| crystal | symmetry | case | theory | calculated smallest direct gap [eV] |
|---|---|---|---|---|
| GaBNP | Pmc21 | - | evGW0@r²SCAN | 1.665 |
| Sr4GeS5 | I4 | at 2 GPa | PBEsol | 2.393 |
| GaKS3 | Cmc21, no. 36 | - | LDA | 0.716 |
| GaAl2B2P5 | Cm, no. 8 | +3% uniaxial strain along [010] | LDA | 0.552 |